Computed values

Crystal & Symmetry & Functional & Result \\
\hline
VNi$_{2}$PdPt & P2$_{1}$/m & r2SCAN meta-GGA & V 3d PDOS at E$_{F}$ (states/eV/V atom) 1.06; Ni 3d PDOS at E$_{F}$ (states/eV/Ni atom) 0.65; Pd 4d PDOS at E$_{F}$ (states/eV/Pd atom) 0.36; Pt 5d PDOS at E$_{F}$ (states/eV/Pt atom) 0.36 \\
NiTa$_{8}$C$_{4}$S$_{8}$ & R$\bar{3}$m & r2SCAN meta-GGA & Ni 3d PDOS at E$_{F}$ (states/eV/Ni atom) 0.33; Ta 5d PDOS at E$_{F}$ (states/eV/Ta atom) 0.34; C 2p PDOS at E$_{F}$ (states/eV/C atom) 0.065; S 3p PDOS at E$_{F}$ (states/eV/S atom) 0.12 \\
La2Pd4Ga3Bi & P-4m2 & r2SCAN meta-GGA & La 5d PDOS at E$_{F}$ (states/eV/La atom) 0.82; La 4f PDOS at E$_{F}$ (states/eV/La atom) 0.080; Pd 4d PDOS at E$_{F}$ (states/eV/Pd atom) 0.24; Ga 4s PDOS at E$_{F}$ (states/eV/Ga atom) 0.070; Ga 4p PDOS at E$_{F}$ (states/eV/Ga atom) 0.63; Bi 6s PDOS at E$_{F}$ (states/eV/Bi atom) 0.038 \\
Sc$_{2}$RuCu & Fm$\bar{3}$m & r2SCAN meta-GGA & Sc 3d PDOS at E$_{F}$ (states/eV/Sc atom) 0.55; Ru 4d PDOS at E$_{F}$ (states/eV/Ru atom) 0.33; Cu 3d PDOS at E$_{F}$ (states/eV/Cu atom) 0.12 \\
Sr2CuAg2 & C2/m & r2SCAN meta-GGA & Sr 4d PDOS at E$_{F}$ (states/eV/Sr atom) 0.63; Cu 3d PDOS at E$_{F}$ (states/eV/Cu atom) 0.061; Ag 4d PDOS at E$_{F}$ (states/eV/Ag atom) 0.031 \\
CaNi$_{4}$As$_{3}$ & P4/mmm & r2SCAN meta-GGA & Ca 3d PDOS at E$_{F}$ (states/eV/Ca atom) 0.36; Ni 3d PDOS at E$_{F}$ (states/eV/Ni atom) 0.88; As 4s PDOS at E$_{F}$ (states/eV/As atom) 0.044; As 4p PDOS at E$_{F}$ (states/eV/As atom) 0.44 \\
cubic Laves phase LaRh$_{2}$ & - & r2SCAN meta-GGA & La 5d PDOS at E$_{F}$ (states/eV/La atom) 0.21; La 4f PDOS at E$_{F}$ (states/eV/La atom) 0.033; Rh 4d PDOS at E$_{F}$ (states/eV/Rh atom) 0.44 \\
BaPtSn$_{2}$ & Cmcm & r2SCAN meta-GGA & Ba 5d PDOS at E$_{F}$ (states/eV/Ba atom) 0.34; Pt 5d PDOS at E$_{F}$ (states/eV/Pt atom) 0.21; Sn 5s PDOS at E$_{F}$ (states/eV/Sn atom) 0.038; Sn 5p PDOS at E$_{F}$ (states/eV/Sn atom) 0.37 \\
Ba5CaAu3 & P2/m & r2SCAN meta-GGA & Ba 5d PDOS at E$_{F}$ (states/eV/Ba atom) 0.85; Ca 3d PDOS at E$_{F}$ (states/eV/Ca atom) 0.33; Au 5d PDOS at E$_{F}$ (states/eV/Au atom) 0.023 \\
Pr$_{8}$B$_{7}$Cl$_{7}$ & P$\bar{1}$ & r2SCAN meta-GGA & Pr 5d PDOS at E$_{F}$ (states/eV/Pr atom) 0.50; B 2p PDOS at E$_{F}$ (states/eV/B atom) 0.098; Cl 3p PDOS at E$_{F}$ (states/eV/Cl atom) 0.026 \\
Ba$_{2}$Ag$_{3}$InBi$_{4}$ & P$\bar{4}$m2 & r2SCAN+rVV10 & Ba 5d PDOS at E$_{F}$ (states/eV/Ba atom) 0.16; Ag 4d PDOS at E$_{F}$ (states/eV/Ag atom) 0.033; In 5s PDOS at E$_{F}$ (states/eV/In atom) 0.21; In 5p PDOS at E$_{F}$ (states/eV/In atom) 0.18; Bi 6s PDOS at E$_{F}$ (states/eV/Bi atom) 0.031; Bi 6p PDOS at E$_{F}$ (states/eV/Bi atom) 0.28 \\
Hf$_{2}$CuAg$_{3}$ & P4mm & r2SCAN meta-GGA & Hf 5d PDOS at E$_{F}$ (states/eV/Hf atom) 0.65; Cu 3d PDOS at E$_{F}$ (states/eV/Cu atom) 0.060; Ag 4d PDOS at E$_{F}$ (states/eV/Ag atom) 0.037 \\
La$_{2}$Co$_{12}$As$_{7}$ & P$\bar{6}$ & r2SCAN meta-GGA & La 5d PDOS at E$_{F}$ (states/eV/La atom) 0.34; La 4f PDOS at E$_{F}$ (states/eV/La atom) 0.053; Co 3d PDOS at E$_{F}$ (states/eV/Co atom) 0.56; As 4s PDOS at E$_{F}$ (states/eV/As atom) 0.017; As 4p PDOS at E$_{F}$ (states/eV/As atom) 0.18 \\
ScCu$_{2}$ & I4/mmm & r2SCAN meta-GGA & Sc 3d PDOS at E$_{F}$ (states/eV/Sc atom) 0.53; Cu 3d PDOS at E$_{F}$ (states/eV/Cu atom) 0.042 \\
CaPd$_{4}$SnP$_{2}$ & P4/mmm & r2SCAN meta-GGA & Ca 3d PDOS at E$_{F}$ (states/eV/Ca atom) 0.22; Pd 4d PDOS at E$_{F}$ (states/eV/Pd atom) 0.30; Sn 5s PDOS at E$_{F}$ (states/eV/Sn atom) 0.039; Sn 5p PDOS at E$_{F}$ (states/eV/Sn atom) 0.66; P 3p PDOS at E$_{F}$ (states/eV/P atom) 0.28 \\
SrAu & Pnma & r2SCAN meta-GGA & Sr 4d PDOS at E$_{F}$ (states/eV/Sr atom) 0.53; Au 5d PDOS at E$_{F}$ (states/eV/Au atom) 0.033 \\
Sr$_{2}$PdAgN & P4/mmm & r2SCAN meta-GGA & Sr 4d PDOS at E$_{F}$ (states/eV/Sr atom) 0.34; Pd 4d PDOS at E$_{F}$ (states/eV/Pd atom) 0.36; Ag 4d PDOS at E$_{F}$ (states/eV/Ag atom) 0.008; N 2p PDOS at E$_{F}$ (states/eV/N atom) 0.43 \\
In$_{5}$Te & Cm & r2SCAN meta-GGA & In 5s PDOS at E$_{F}$ (states/eV/In atom) 0.085; In 5p PDOS at E$_{F}$ (states/eV/In atom) 0.35; Te 5s PDOS at E$_{F}$ (states/eV/Te atom) 0.034; Te 5p PDOS at E$_{F}$ (states/eV/Te atom) 0.22 \\
CaCuP$_{2}$ & Cmcm & r2SCAN meta-GGA & Ca 3d PDOS at E$_{F}$ (states/eV/Ca atom) 0.11; Cu 3d PDOS at E$_{F}$ (states/eV/Cu atom) 0.13; P 3p PDOS at E$_{F}$ (states/eV/P atom) 0.31 \\
ZrIrPtZn & I$\bar{4}$m2 & r2SCAN meta-GGA & Zr 4d PDOS at E$_{F}$ (states/eV/Zr atom) 0.44; Ir 5d PDOS at E$_{F}$ (states/eV/Ir atom) 0.23; Pt 5d PDOS at E$_{F}$ (states/eV/Pt atom) 0.13; Zn 3d PDOS at E$_{F}$ (states/eV/Zn atom) 0.009 \\
Sr$_{3}$In$_{3}$Ga & C2/m & r2SCAN meta-GGA & Sr 4d PDOS at E$_{F}$ (states/eV/Sr atom) 0.32; In 5s PDOS at E$_{F}$ (states/eV/In atom) 0.022; In 5p PDOS at E$_{F}$ (states/eV/In atom) 0.43; Ga 4s PDOS at E$_{F}$ (states/eV/Ga atom) 0.009; Ga 4p PDOS at E$_{F}$ (states/eV/Ga atom) 0.26 \\
YbNiIn$_{4}$ & Cmcm & r2SCAN meta-GGA & Yb 5d PDOS at E$_{F}$ (states/eV/Yb atom) 0.34; Yb 4f PDOS at E$_{F}$ (states/eV/Yb atom) 0.86; Ni 3d PDOS at E$_{F}$ (states/eV/Ni atom) 0.35; In 5s PDOS at E$_{F}$ (states/eV/In atom) 0.055; In 5p PDOS at E$_{F}$ (states/eV/In atom) 0.23 \\
MnSbS$_{2}$ & R$\bar{3}$m & r2SCAN meta-GGA & Mn 3d PDOS at E$_{F}$ (states/eV/Mn atom) 0.43; Sb 5s PDOS at E$_{F}$ (states/eV/Sb atom) 0.058; Sb 5p PDOS at E$_{F}$ (states/eV/Sb atom) 0.47; S 3p PDOS at E$_{F}$ (states/eV/S atom) 0.41 \\
MgAu2In & Fm-3m & r2SCAN meta-GGA & Au 5d PDOS at E$_{F}$ (states/eV/Au atom) 0.058; In 5s PDOS at E$_{F}$ (states/eV/In atom) 0.10; In 5p PDOS at E$_{F}$ (states/eV/In atom) 0.39 \\